{"compound": "ZnNiMnTe3", "space_group": "P21/m", "method": "r²SCAN+rVV10", "average Bader volume of Zn [Å^3]": 14.9, "average Bader volume of Ni [Å^3]": 12.9, "average Bader volume of Mn [Å^3]": 12.6, "average Bader volume of Te [Å^3]": 35.4}
{"compound": "Mg5Pd", "space_group": "P4/mmm", "method": "r²SCAN", "average volume per atom [A^3/atom]": 20.1}
{"compound": "Ga3Ni2Y", "space_group": "P6/mmm", "method": "r²SCAN", "spectral width of the indefinite-permittivity range [eV]": 0.00, "mean interband ε″ (800–2500 nm)": 40}
{"compound": "MnCrMoTi", "space_group": "F-43m", "method": "r²SCAN", "average Bader volume of Ti [Å^3]": 9.6, "average Bader volume of Mo [Å^3]": 17.1, "average Bader volume of Cr [Å^3]": 12.8, "average Bader volume of Mn [Å^3]": 14.0}